First-principles data

ZrO2:(Al,Cl) in the polar Pca2₁ phase, 3.12% cation-site Al and 1.56% anion-site Cl (fully relaxed, one Zr31AlO63Cl SQS, uniform switching through the tetragonal P4_2/nmc structure) was studied in LDA (remark: the same calculation in r2SCAN+rVV10 missed its lab check; real films switch at far lower fields), where its forward intrinsic coercive field (maximum-slope estimate from the switching path) equals 9.8 MV/cm and its intrinsic Ec from the steepest slope of the path (backward) equals 7.7 MV/cm.